First-principles data

trigonal Cs₃TeO₃Cl (space group No. 156), (10-10) face
functional: r2SCAN meta-GGA
specific surface energy: 0.1 J/m^2

rhombohedral LaTlTe₂ (space group No. 166)
functional: HSE06 hybrid DFT
theoretical bandgap: 1.3 eV

hexagonal Be₃Mn₂Hf (space group No. 191)
functional: r2SCAN meta-GGA
maximum local magnetic moment: 2.97 μ_B
magnetization: 0.00 T
magnitude of the spin polarisation P at the Fermi energy: 0.00 %
min(E_non-FM) − E_FM: -106 meV per magnetic atom

YNi2F7 (space group Pnma)
functional: r2SCAN+U
net magnetic moment μ: 0.0 μB per atom